crystal & symmetry & case & functional & remark & result & experiment \\
\hline
tetragonal CuAgRb₂Br₄Cl₂ & I4/mmm & Cu_Ag⁰ defect, 40-atom supercell, elemental reference states & r²SCAN+D3(BJ)-ATM & - & E_f -0.25 eV & - \\
La3Ru2Zn9 & C2/m & neutral La interstitial, 28-atom cell & r2SCAN & - & displacement d_max of the most displaced host atom 1.416 Å & - \\
tetragonal Ti-Nb compound TiNb₂ & I4/mmm & Ta_Ti defect, 1-in-9 replacement & r2SCAN & - & average DOS within approximately ±0.4 eV of the Fermi level 1.511 states/eV per atom & - \\
orthorhombic vanadium molybdenum tantalum sulfide VMo₂TaS₈ & Pmm2 & - & HSE06+D3(BJ) & doubtful: the cells may be in different spin or electronic states, so their differences needn't come from the stated change & average DOS within approximately ±0.4 eV of the Fermi level 0.313 states/eV per atom & - \\
TiCu2Al & Fm-3m & V substituting for Ti, 1 in 8 & PBEsol & - & average DOS within approximately ±0.4 eV of the Fermi level 0.521 states/eV per atom; spin polarization near the Fermi level 11.44 %; M_tot per cell 0.943 Bohr magnetons; highest spin magnetic moment among all atomic sites 0.971 Bohr magnetons & - \\
Co6Cu & C2/m & (001) surface, 14.7 Å film & HSE06 & - & workfunction 4.18 eV & - \\
rhombohedral Cd₃Mg₂S₃Se₂ & R3m & (112̄0) surface plane, d_slab = 6.2 Å & PET-MAD-S 1.6+D3(BJ) (machine-learned potential) & - & surface energy σ 0.63 J m⁻² & - \\
tetragonal Ga₇P₂As₅ & I4̄m2 & V_P⁰ defect, 28-atom supercell, elemental reference states & HSE06 & doubtful: it includes the strain energy of another functional's geometry & E_f 3.37 eV & - \\
tetragonal Au-Cu compound Au₂Cu & I4/mmm & (001) surface plane, d_slab = 11.0 Å & r2SCAN & doubtful & workfunction 4.97 eV & - \\
monoclinic Pd-In compound PdIn₂ & C2/m & - & optB88-vdW & - & average DOS within approximately ±0.4 eV of the Fermi level 0.381 states/eV per atom & - \\
monoclinic Sb₆S₂Se₂Te₅ & C2/m & atomically thin sheet, thickness 1 layer & GAM & - & ionization energy 4.92 eV & - \\
tetragonal mercury thallium chloride HgTlCl & P4/nmm & (100) surface plane, d_slab = 6.5 Å & WC & - & calculated lowest direct bandgap 2.353 eV & - \\
tetragonal Ni₂ScB₂C & I4/mmm & (100) surface plane, d_slab = 5.0 Å & HSE06 & - & calculated energy band gap 0.00 eV & bulk Ni2ScB2C (I4/mmm): band gap 0 eV (a metal, no gap) \\
tetragonal copper indium aluminum sulfide Cu₂InAlS₄ & I4̄2m & - & vdW-DF3-opt1 & - & conduction-band effective mass 0.13 mₑ & - \\
Zr-Sn compound Zr₈Sn & - & slab model of the (110) surface, thickness ≈ 14 Å, indexed as {100} in the underlying cubic cell, Sc substituted for the outermost Zr & PBEsol & - & average DOS within approximately ±0.2 eV of the Fermi level 1.521 states/eV per atom & - \\
tetragonal Y-Pt-Ga compound Y₂Pt₂Ga & P4/mbm & - & r2SCAN & - & formation energy per atom -1.13 eV atom⁻¹ & - \\
ZrTa5Ru6 & P2/m & (001) surface, 13.6 Å film & PET-MAD-S 1.6 (machine-learned potential) & - & surface energy σ 2.48 J m⁻² & - \\
tetragonal indium gallium aluminum antimonide In₂GaAlSb₄ & P4̄m2 & Al_Ga⁰ defect, 32-atom supercell, elemental reference states & WC & doubtful: it includes the strain energy of another functional's geometry & E_f -0.11 eV & - \\
Cs2MnBr6 & - & (111) film, about 12 Å thick (on the ordered crystal's own axes), with Tl for the outermost Cs & HSE06 & - & magnetic moment 0.33 μB/atom & - \\
CsCdBiBr6 & P312 & - & r2SCAN & - & length of lattice vector a 7.320 Å; cell length c 8.141 Å & - \\
Ca-Mg-Cu compound CaMg₂Cu₂ & - & slab model of the (010) surface, thickness t ≈ 9 Å (ordered-cell indices) & HSE06 & doubtful & average DOS within approximately ±0.2 eV of the Fermi level 0.447 states/eV per atom & - \\
tetragonal Ba-Mg-Ag compound Ba₂MgAg₂ & P4/mbm & Ca_Mg defect, 1-in-6 replacement & r2SCAN & - & length of lattice vector a 8.619 Å; cell length c 4.611 Å; doped-site bond distance d_avg, averaged over the 4 nearest neighbours 3.411 Å; relative change in volume per atom 1.496 % & - \\
rhombohedral vanadium ruthenium cobalt silicide VRuCoSi₃ & R3m & - & rMS-RPBEl & - & average DOS within approximately ±0.4 eV of the Fermi level 0.571 states/eV per atom & - \\
Si & - & (311) surface plane, 13.1 Å slab, dangling bonds saturated with H & LDA & - & electron affinity χ 4.01 eV & - \\